DFT results

GaInO4Zn (R3m, no. 160), V_O, ordered model, O site with 1 Ga and 3 Zn neighbors, q = +2, defect density 1e20 cm⁻³, without phonon-carrier scattering
functional: HSE06 (partly with r2SCAN force constants) + T-matrix and Boltzmann transport
remark: the same calculation in r2SCAN missed its lab check on dopants that give free carriers; the defect's scattering is probably a little low; the real, disordered material conducts heat much less well; a lower structure may have been missed; this charge state may not be the stable one
mode-averaged phonon-defect scattering rate at ν = 0.5 THz: 0.062 ns⁻¹
mode-averaged phonon-defect scattering rate at ν = 1 THz: 1.0 ns⁻¹
mode-averaged phonon-defect scattering rate at ν = 1.5 THz: 5.7 ns⁻¹
mode-averaged phonon-defect scattering rate at ν = 2 THz: 36 ns⁻¹

2×1-reconstructed Si(100) slab with both atoms of every dimer singly Cl-terminated, surface Si atom (bonded to 3 Si, and to O of the adsorbate; 1.8 Å below the adsorbate-free surface's top heavy atom) beside reacted Ti(OMe)4 (turned into C4H12ClO4Ti (with Cl from the slab, on Si)), surface concentration Γ = 0.85 nm⁻²
functional: HSE06 ΔSCF on r2SCAN+rVV10 geometries
remark: its lab check passed, but had no case like this; other products may be lower
Si 2p3/2 BE (vs. E_vac of the adsorbate-free surface, one-point calibration to experiment): 106.10 eV
XPS chemical shift of Si 2p3/2 from the substrate component: 1.03 eV

wurtzite GaN, pair made of interstitial nitrogen and an arsenic-for-nitrogen substitution, total spin moment of 0 μB in the +3 charge state and 1 μB in the +2 charge state
functional: DD-r2SCAN
remark: it has rearranged away from the named sites; one charge is never the lowest (negative U); one vibration describes it poorly; from an extrapolated curve; such barriers missed their lab check, and real ones can be far lower
classical electron capture barrier at charge +3 from the configuration coordinate diagram: 0.00 eV
ΔEb for e⁻ capture (Marcus), initial charge state +3: 0.00 eV
Marcus activation energy for hole capture by the defect in charge state +2: 0.00 eV

bare Ru(0001), C atom (in C13H17HfO; bonded to H, 2 C and Hf; one of 6 alike) of reacted Hf(MeCp)2Me(OMe) (split into C13H17HfO (on Ru) and CH3 (on Ru)), coverage 0.63 per nm²
functional: r2SCAN ΔSCF on r2SCAN+rVV10 geometries
remark: not checked against measurements; other products may be lower; a charge-transfer final state, so the main line may lie higher
core-level C 1s binding-energy shift (relative to C bonded to H, 2 C and Hf in gaseous Hf(MeCp)2Me(OMe), a weighted mean over 8 such atoms, after adding the adsorbate-free surface's work function): -0.10 eV
final-state (screening) part of the C 1s shift (relative to C bonded to H, 2 C and Hf in gaseous Hf(MeCp)2Me(OMe), a weighted mean over 8 such atoms, after adding the adsorbate-free surface's work function): -1.92 eV